Crystal  Space group  Theory  Result
Ge3S2Se  Immm  rSCAN  atomic volume 20.5 Å³/atom
Al5AsSb4  Imm2  PET-OMAD-S+D3(BJ) (machine-learned potential)  K_0 57 GPa